Simulation summary

Compound & Symmetry & System & Theory & Remark & Result & experiment \\
\hline
NiSi2 & Fm-3m & - & HSE06 & - & lowest optical-branch frequency at the BZ center (negative for an imaginary mode) 313.9 cm-1 & - \\
BiNbO4 & C2/c & (001) plane strained biaxially by +1% & LC-ωPBE & - & lowest optical-branch frequency at the BZ center (negative for an imaginary mode) 39.87 cm-1 & - \\
TiCoSi & P-62m & +2.4% [11-20] uniaxial strain & PET-MAD-S 1.6 (machine-learned potential) & - & lowest optical-branch frequency at the BZ center (negative for an imaginary mode) 70.62 cm-1 & - \\
AlSiTe3 & C2/m & (001) plane strained biaxially by +1% & r2SCAN+rVV10 & - & lowest optical-branch frequency at the BZ center (negative for an imaginary mode) 66.49 cm-1 & - \\
Sb5AlN3P3 & P3m1 & with the lattice vectors of In5AlN3P3 & PET-OMat-S (machine-learned potential) & - & lowest optical-branch frequency at the BZ center (negative for an imaginary mode) -54.77 cm-1 & - \\
InGa3Te2Se2 & R3m & (0001) plane strained biaxially by -0.5% & r2SCAN+D3(BJ) & - & lowest optical-branch frequency at the BZ center (negative for an imaginary mode) 17.83 cm-1 & - \\
Cd4Al3GaAs4O4 & P1 & on the lattice of Mg4Al3GaAs4O4 & r²SCAN & - & lowest optical-branch frequency at the BZ center (negative for an imaginary mode) 23.20 cm-1 & - \\
MgCu2Se2 & R-3m & - & PET-OMAD-S (machine-learned potential) & - & lowest optical-branch frequency at the BZ center (negative for an imaginary mode) 67.34 cm-1 & - \\
SnBrI3 & P21 & at 3 GPa & HSE06+D3(BJ) & doubtful & lowest optical-branch frequency at the BZ center (negative for an imaginary mode) 19.46 cm-1 & - \\
Cd4HgZnTe6 & P3m1 & - & PBEsol & - & lowest optical-branch frequency at the BZ center (negative for an imaginary mode) 16.86 cm-1 & - \\
TlScF6 & R-3 & at 5 GPa & LDA & - & lowest optical-branch frequency at the BZ center (negative for an imaginary mode) 40.30 cm-1 & - \\
NaLiZrF6 & P312 & - & PBEsol & - & lowest optical-branch frequency at the BZ center (negative for an imaginary mode) 100.1 cm-1; ⟨ε∞⟩ 2.109; directionally averaged long-wavelength refractive index 1.452; Δn (ne − no) -0.046 & - \\
monoclinic HfO2 & P2_1/c & - & r²SCAN & - & lowest optical-branch frequency at the BZ center (negative for an imaginary mode) 116.1 cm-1; average lattice thermal conductivity at room temperature 12.52 W/mK; average κL at room temperature (isotopically pure) 12.56 W/mK & thermal conductivity = 1.67 W/(m K) (monoclinic, 311 K) \\
CsNa2LaCl6 & R3 & - & PET-OMAD-S (machine-learned potential) & - & lowest optical-branch frequency at the BZ center (negative for an imaginary mode) 39.44 cm-1 & - \\
Fr2MnI2Cl4 & I4/mmm & (001) plane strained biaxially by +1% & PBEsol & - & lowest optical-branch frequency at the BZ center (negative for an imaginary mode) 31.33 cm-1 & - \\
Mg4As2O & I4/mmm & - & LDA & - & lowest optical-branch frequency at the BZ center (negative for an imaginary mode) 119.9 cm-1; ⟨ε∞⟩ 9.261; directionally averaged long-wavelength refractive index 3.043 & - \\
LaZn3In & I4mm & - & optB88-vdW & - & lowest optical-branch frequency at the BZ center (negative for an imaginary mode) 40.32 cm-1 & - \\
In3Al2N4As & R3m & -3% biaxial strain in the (10-10) plane & r²SCAN & - & lowest optical-branch frequency at the BZ center (negative for an imaginary mode) 39.53 cm-1 & - \\
Sc2CF2 & R-3m & +0.75% biaxial strain in the (0001) plane & PET-MAD-S 1.6+D3(BJ) (machine-learned potential) & - & lowest optical-branch frequency at the BZ center (negative for an imaginary mode) 173.3 cm-1 & - \\
CGe2Si5 & P3m1 & shear strain of +1.5% between the [11-20] and [1-100] directions & PBEsol & - & lowest optical-branch frequency at the BZ center (negative for an imaginary mode) 68.39 cm-1 & - \\
GeSi3 & Pmn2_1 & - & PBEsol & - & lowest optical-branch frequency at the BZ center (negative for an imaginary mode) 94.18 cm-1; average lattice thermal conductivity at room temperature 53.14 W/mK; average κL at room temperature (isotopically pure) 58.00 W/mK & Si0.75Ge0.25 (alloy, amorphous): thermal conductivity = 0.76 W/(m K) (298 K, cross-plane, sputtered film) \\
wurtzite CdSe & - & -1.5% [11-20] uniaxial strain & r²SCAN & - & lowest optical-branch frequency at the BZ center (negative for an imaginary mode) 33.15 cm-1 & - \\
chalcostibite CuSbS2 & - & -2.4% [010] uniaxial strain & MACE-MPA-0 (machine-learned potential) & - & lowest optical-branch frequency at the BZ center (negative for an imaginary mode) 31.47 cm-1 & - \\
PdAu2Zn & I-4m2 & with the lattice vectors of NiAu2Zn & PBEsol & - & lowest optical-branch frequency at the BZ center (negative for an imaginary mode) 117.2 cm-1 & - \\